{"formula": "In2O3 (Ia-3) with Tl on 6.25% of the In sites (1.9×10²¹ cm⁻³)", "case": "periodic array of neutral dopants, site beside 6 O, at the undoped r2SCAN lattice, a competing form, moved to the site beside 6 O, site symmetry -3", "xc": "r2SCAN", "remark": "not checked against measurements", "energy relative to the preferred form with site symmetry 2 [eV]": 0.06, "avg. NN bond length at the Tl atom [angstrom]": 2.261, "Tl off-center displacement [angstrom]": 0.00}